DFT results

According to r2SCAN+rVV10 shifted to the HSE06 gap, C6H12CaO12Zn (C2/c) has an onset of direct absorption at 1 per μm of 6.83 eV, a calculated onset above band gap of 0.69 eV, an onset of direct absorption at 10 per μm of 7.30 eV, a direct absorption at 589 nm of 0.00 per μm and an efficiency of an ideal solar cell 0.5 μm thick by direct absorption of 0.0 %.
According to r2SCAN shifted to the HSE06 gap, takedaite (calcium orthoborate) has an onset of direct absorption at 1 per μm of 7.52 eV, a calculated onset above band gap of 0.77 eV, an onset of direct absorption at 10 per μm of 7.89 eV, a direct absorption at 589 nm of 0.00 per μm and an efficiency of an ideal solar cell 0.5 μm thick by direct absorption of 0.0 %.
At the r2SCAN+rVV10 shifted to the HSE06 gap level, Ca3Cl8Hg (R-3m) shows an onset of direct absorption at 1 per μm of 4.14 eV, a calculated onset above band gap of 0.49 eV, an onset of direct absorption at 10 per μm of 4.91 eV, a direct absorption at 589 nm of 0.00 per μm and an efficiency of an ideal solar cell 0.5 μm thick by direct absorption of 0.0 %.
According to r2SCAN+rVV10 shifted to the HSE06 gap, Cl8K2Po (C2/m) has an onset of direct absorption at 1 per μm of 4.11 eV, a calculated onset above band gap of 0.01 eV, an onset of direct absorption at 10 per μm of 4.55 eV, a direct absorption at 589 nm of 0.00 per μm and an efficiency of an ideal solar cell 0.5 μm thick by direct absorption of 0.0 %.
At the r2SCAN shifted to the HSE06 gap level, strontium hexafluorosilicate (SrSiF6) (R-3) shows an onset of direct absorption at 1 per μm of 10.48 eV, a calculated onset above band gap of 0.58 eV, an onset of direct absorption at 10 per μm of 11.00 eV, a direct absorption at 589 nm of 0.00 per μm and an efficiency of an ideal solar cell 0.5 μm thick by direct absorption of 0.0 %.
At the r2SCAN+rVV10 shifted to the HSE06 gap level, AuBr2HRb4 (P2/m) shows an onset of direct absorption at 1 per μm of 3.63 eV, a calculated onset above band gap of 0.17 eV, an onset of direct absorption at 10 per μm of 4.18 eV, a direct absorption at 589 nm of 0.00 per μm and an efficiency of an ideal solar cell 0.5 μm thick by direct absorption of 0.9 %.
According to r2SCAN+U shifted to the HSE06 gap, Li4MnO6Sb (C2) has an onset of direct absorption at 1 per μm of 2.90 eV, a calculated onset above band gap of 0.08 eV, an onset of direct absorption at 10 per μm of 4.68 eV, a direct absorption at 589 nm of 0.00 per μm and an efficiency of an ideal solar cell 0.5 μm thick by direct absorption of 2.4 %.
At the r2SCAN shifted to the HSE06 gap level, GeO4PbSr (P2_12_12_1) shows an onset of direct absorption at 1 per μm of 4.84 eV, a calculated onset above band gap of 0.06 eV, an onset of direct absorption at 10 per μm of 4.89 eV, a direct absorption at 589 nm of 0.00 per μm and an efficiency of an ideal solar cell 0.5 μm thick by direct absorption of 0.0 %.